Compound, Space group, System, Theory, Remark, E_f [eV/atom]
Al1 In1 O3, I4/mcm, -, SevenNet-l3i5 (machine-learned potential), -, -2.10
Hf1 Mo2 N3, Cm, -, GGA-PBE, doubtful: it includes the strain energy of another functional's geometry, -0.82
C1 Mo1 W1, R3m, -, r²SCAN, -, -0.04
L21 Co2CrSi, -, -, PET-OMat-S (machine-learned potential), -, -0.30
Sr2TiMoO6, Fm-3m, -, r²SCAN, -, -3.03
GeInSbTe4, -, sheet, GGA-PBEsol, doubtful: it includes the strain energy of another functional's geometry, -0.13
Sn1 Te4 V1, P3m1, spins ferromagnetic, PBE+D3(BJ), -, -0.13
Cd1 Fe4 Mn1 O8, F-43m, -, PBE+U, -, -1.73
O4 Si1 Sn1, P-3m1, -, GGA-PBE, -, -1.62
Co1 Cu1, P2/m, -, MACE-MPA-0 (machine-learned potential), -, 0.15
Bi1 Sb1 Zr6, P-6m2, -, LDA, doubtful: it includes the strain energy of another functional's geometry, -0.34
Cu1 O1 Pb1 S1, Pmmm, -, GGA-PBE, -, -0.32
Mo1 Re1 Se4, P-6m2, -, LDA, doubtful, -0.43
Mg5 S1 Se7 Zn3, R3m, -, vdW-DF-cx, -, -1.06
B2 Mg1 Se6 Sr2, C2/m, -, WC, -, -1.03
Bi1 Cu1 O2, P4mm, -, vdW-DF2, doubtful: it includes the strain energy of another functional's geometry, -0.89
TiSiO4, P63, -, SevenNet-0 (machine-learned potential), -, -2.96
Mo3 Re1 S4 Te4, Pm, -, LDA, doubtful: it includes the strain energy of another functional's geometry, -0.55
Pb2 S1 Se1, R-3m, -, r2SCAN+rVV10, -, -0.70
K1 Rb1 Se3, Cmc21, -, r²SCAN, -, -0.96
Au2 K3 O2 Rb3, P-4m2, -, AM05, -, -0.68
Sn2SSe3, P-3m1, P-3m1 order with 12% unlike pairs, PBE+D3, doubtful: it includes the strain energy of another functional's geometry, -0.34
Co3 Li1 Mn4 O12, Im-3, -, PBE+U, -, -1.64
Hg1 Pb2 Te3, Immm, -, PET-OMat-S (machine-learned potential), -, -0.25